Formula	Symmetry	Theory	Remark	Formation energy [eV/atom]
NbIr	P2/m	PET-OMat-S (machine-learned potential)	-	-0.50
MgYNi2P2	P-3m1	HSE06	-	-1.01
Ga2Al5As2Sb5	R3m	vdW-DF3-opt2	doubtful: it includes the strain energy of another functional's geometry	-0.22
LuZr2N3	I4/mmm	HSE06	doubtful: it includes the strain energy of another functional's geometry	-1.86
MoCuAl2	P4/mmm	MS2	-	-0.24
ordered InP0.4As0.6	Imm2	PET-OMat-S+D3(BJ) (machine-learned potential)	-	-0.17
LiAuF4	I4/mcm	r²SCAN	-	-1.87
Ti2NbSn	Fm-3m	HSE06	doubtful: it includes the strain energy of another functional's geometry	-0.30
ordered GaTe0.5Se0.5	P-6m2	r2SCAN+D3(BJ)	-	-0.52
Cd3BeS3Te	R3m	PET-OMAD-S (machine-learned potential)	-	-0.59
WNbS3Te	P3m1	LDA	doubtful: it includes the strain energy of another functional's geometry	-0.89
LiNbS3	R3c	r²SCAN	-	-1.12